DFT results

AlO6RhSr2 in P63/mmc by DFT (r2SCAN) -> highest magnetic moment on any atom 0.81 μB, μ_0M_s 0.20 T, modulus of the electron spin polarization P(EF) 100 %, FM stabilisation energy against the most favourable competing order 11 meV per magnetic atom